Formula, Symmetry, System, Method, Remark, Result, experiment
Sr₂Zn₃O₅(010), Immm, 8.4 Å film, hybrid DFT (HSE06), -, "computed direct gap E_g,dir 3.072 eV", -
Cu₃Sn(0001), P6₃/mmc, 6.4 Å film, DFT (LDA), -, electronic DOS in a window of about ±0.2 eV centered on the Fermi energy 0.400 states/eV per atom, -
AuCu2, I4/mmm, "Ag substituting for Au, 11.1% Ag", WC, doubtful, electronic DOS in a window of about ±0.4 eV centered on the Fermi energy 0.248 states/eV per atom, -
Pd₄Au₃In₂, C2/m, -, DFT (r2SCAN), -, electronic DOS in a window of about ±0.2 eV centered on the Fermi energy 0.296 states/eV per atom, -
LaYRu₂Zn, Imm2, "neutral ruthenium-on-lanthanum antisite, 30-atom cell", r2SCAN+SOC, -, electronic DOS in a window of about ±0.4 eV centered on the Fermi energy 0.701 states/eV per atom, -
Zr₄TaS₁₀, C2/m, "2D form, 2 layers", rVV10, -, cleaving energy 0.4 J/m², -
VGe2, I4/mmm, -, PET-OMat-S (machine-learned potential), -, mean atomic volume 15 Å3/atom, -
low cristobalite (SiO₂), -, "(001) face, 7.0 Å film", SCAN+rVV10, doubtful: it includes the strain energy of another functional's geometry, surface energy 2.2 J/m², "SiO2 (amorphous): mean surface energy = 0.259 J/m² (296 K, surface in air, HF solution calorimetry)"
Y₂Se₃(001), Fddd, 6.0 Å film, hybrid DFT (HSE06), -, computed energy band gap 2.6 eV, -
Cd₂Zn₂STe₃, Pm, "substitutional aluminum impurity at the zinc site (next to 4 Te), 1 in 8", DFT (LDA), -, computed max. energy gap near E_F 0.632 eV; computed HOMO-LUMO energy gap ΔE_HL 0.000 eV, -
Ti₃WMo₂B₄, Amm2, "neutral molybdenum-on-titanium antisite (12-fold site), 30-atom cell", DFT (r2SCAN), -, electronic DOS in a window of about ±0.4 eV centered on the Fermi energy 0.323 states/eV per atom, -
VSnS2Se2, Cm, "I substituting for Se (next to 1 Sn and 2 V), 1 in 12", rVV10, -, ΔE_sub -1.0 eV, -
SrCaAg₂F₈, I422, -, DFT (r2SCAN), -, heat of formation -2.8 eV per atom, -
Rb₂Si₂Se₅(010), C2/c, 8.0 Å film, DFT (PBEsol), -, "computed direct gap E_g,dir 2.550 eV", -
GdRu₂B₂(010), Fddd, 6.7 Å film, DFT (PBEsol), -, workfunction 4.3 eV, -
TiSn₂S₂Se₄, P-3m1, "substitutional iodine impurity at the selenium site (next to 3 Ti), 1 in 16", r2SCAN+D3(BJ), -, cell parameter a 3.701 Å; c-axis lattice parameter 18.39 Å; ⟨d⟩ from the doped site to its 3 NNs 2.872 Å; ΔV/V (per-atom volumes) 1.612 %, -